When NiMg$_3$O$_4$(310) surface (No. 221) (top layer half a layer of Mg$_2$O$_2$, then MgO (out of MgNiO$_2$) and Mg$_2$O$_2$, from the bulk band edges) is calculated with HSE, the ionisation energy is 5.74 eV.

We ran HSE on MgSr$_2$H$_6$(01$\bar{1}$1) surface (No. 164) (top layer 2 H, then H, from the bulk band edges) and found that its ionisation energy is 5.37 eV.

We ran r²SCAN on the (11-1) surface of AgGaSeS (Cc) (ending in S over Ga, from the bulk band edges) and found that its ionisation energy is 5.98 eV.

When CrNaF$_6$(001) surface (No. 62) (top layer F, then 2 F and Cr, from the bulk band edges) is calculated with r²SCAN+U, the ionisation energy is 9.24 eV.

We ran r²SCAN+rVV10 on In$_4$Te$_3$(010) surface (No. 58) (top layer Te, then In, In and Te, from the bulk band edges) and found that its ionisation energy is 4.49 eV.

When ScF$_3$(110) surface (No. 221) (top layer half a layer of F, then ScF, from the bulk band edges) is calculated with r²SCAN, the ionisation energy is 11.79 eV.

We ran HSE on Y$_5$Gd$_{11}$O$_{24}$(110) surface (No. 5) (top layer GdO$_2$, then O, 2 Y, O, GdO$_2$ and GdO$_3$, from the bulk band edges) and found that its ionisation energy is 5.84 eV.

We ran r²SCAN+rVV10 on the (001) surface of C5H4N2O5Pb (P21/c) (ending in H (out of PbH2O) over H (out of PbH2O), O (out of CO2N), H (out of CHON), CON (out of CHON), C3O, CON (out of CO2N), H, PbHO (out of PbH2O), PbHO (out of PbH2O) and H, from the bulk band edges) and found that its ionisation energy is 5.84 eV.

When IrSrBa$_3$O$_6$(11$\bar{2}$0) surface (No. 167) (top layer 2 Ba, then 2 O, from the bulk band edges) is calculated with r²SCAN, the ionisation energy is 2.04 eV.

We ran HSE on RuNiHf$_2$Sb$_2$(101) surface (No. 122) (top layer half a layer of HfSb, then Ru, HfSb and Ni, from the bulk band edges) and found that its ionisation energy is 4.18 eV.

We ran r²SCAN on TaRuSrO$_6$(10$\bar{1}$1) surface (No. 149) (top layer 2 O, then Ta, from the bulk band edges) and found that its ionisation energy is 6.61 eV.

When the (130) surface of Pb5ZrTi4O15 (Cmm2) (ending in O over TiO, from the bulk band edges) is calculated with r²SCAN, the ionisation energy is 5.54 eV.

We ran r²SCAN+U on FeCuAg$_2$F$_7$(001) surface (No. 15) (top layer half a layer of F, then F and F, from the bulk band edges) and found that its ionisation energy is 6.85 eV.

When ordered Ge$_{0.4375}$Si$_{0.5625}$(210) surface (No. 6) (top layer Ge$_7$Si$_9$, then Ge$_7$Si$_9$, from the bulk band edges) is calculated with r²SCAN, the ionisation energy is 4.88 eV.

When SnCuF$_6$(10$\bar{1}$) surface (No. 2) (top layer half a layer of F, then 2 F, CuSn, 2 F and 2 F, from the bulk band edges) is calculated with HSE, the ionisation energy is 9.99 eV.

We ran HSE on a (2-1-112)-oriented surface of SrMnSe2O8 (R-3) (outermost layer 2 O (out of SrMnSe2O8), subsurface SrMnSe2O6 (out of SrMnSe2O8) and SrMnSe2O8, from the bulk band edges) and found that its ionisation energy is 7.78 eV.

We ran HSE on orthorhombic Bi$_2$SiO$_5$(100) surface (No. 36) (top layer half a layer of O, then Bi, from the bulk band edges) and found that its ionisation energy is 4.37 eV.

We ran r²SCAN+rVV10 on the (112) surface of CaSn4Te5 (I4/mmm) (ending in half a plane of CaTe over SnTe, from the bulk band edges) and found that its ionisation energy is 3.91 eV.

We ran r²SCAN on the (100) surface of NaMgAs (P4/nmm) (ending in half a plane of NaMgAs over NaMgAs, from the bulk band edges) and found that its ionisation energy is 4.30 eV.

We ran r²SCAN on ordered In$_{0.5}$Ga$_{0.5}$N(110) surface (No. 122) (top layer N, then InGa, from the bulk band edges) and found that its ionisation energy is 5.62 eV.

We ran HSE on LaP$_7$(011) surface (No. 14) (top layer P (out of LaP$_2$), then half a layer of P, 2 P, LaP (out of LaP$_2$) and 2 P, from the bulk band edges) and found that its ionisation energy is 5.62 eV.

We ran r²SCAN+rVV10 on BiAgP$_2$S$_6$(101) surface (No. 2) (top layer AgS$_2$, then Bi, from the bulk band edges) and found that its ionisation energy is 5.96 eV.

When the (010) surface of wurtzite-stannite Cu2ZnGeS4 (Pmn21) (ending in Cu2S2 over ZnGeS2, from the bulk band edges) is calculated with HSE, the ionisation energy is 5.66 eV.

When ordered BeTe$_{0.5}$Se$_{0.5}$(100) surface (No. 115) (top layer BeTe, then BeSe, from the bulk band edges) is calculated with HSE, the ionisation energy is 5.97 eV.

We ran r²SCAN on PbFCl-type LaOCl(103) surface (top layer Cl, then LaO, from the bulk band edges) and found that its ionisation energy is 6.41 eV.

We ran HSE on SnAg$_2$TeSe$_2$(110) surface (No. 36) (top layer half a layer of Se, then Ag, from the bulk band edges) and found that its ionisation energy is 5.69 eV.

We ran HSE on Nb$_2$MgO$_4$(011) surface (No. 57) (top layer Nb, then 2 O, from the bulk band edges) and found that its ionisation energy is 3.58 eV.

We ran r²SCAN on a (10-11)-oriented surface of lithium nitrate (R-3c) (outermost layer half a plane of LiO2, subsurface NO, from the bulk band edges) and found that its ionisation energy is 7.41 eV.

We ran HSE on Co$_4$B$_6$O$_{13}$(100) surface (No. 217) (top layer half a layer of B, then 2 Co, from the bulk band edges) and found that its ionisation energy is 8.04 eV.

We ran HSE on wolframite-type MoMgO$_4$(001) surface (No. 13) (top layer O, then O, from the bulk band edges) and found that its ionisation energy is 9.08 eV.

When In$_4$CdP$_4$S(01$\bar{1}$20) surface (No. 160) (top layer In4CdP4S, then In4CdP4S, from the bulk band edges) is calculated with r²SCAN+rVV10, the ionisation energy is 5.33 eV.

We ran r²SCAN on NbP$_2$S$_8$(001) surface (No. 118) (top layer 2 S, then P, from the bulk band edges) and found that its ionisation energy is 5.66 eV.